Simulation summary

DFT (r2SCAN) gives a near-interface Ga dangling bond (three N neighbours) with an extra H, Al2SiO5 on GaN(0001) (0.8 Å into the GaN from interface 1, the Ga face, (0001), of GaN against Al2SiO5) (remark: one site in one model; a lower structure may be missing; not checked against measurements) an E_b vs. free H atom (E_F = E_v + E_g/2 in GaN, > 0 if bound) of 2.11 eV and an E_bind(H) (isolated-atom reference, exothermic positive, E_F = E_CBM of GaN) of 3.16 eV.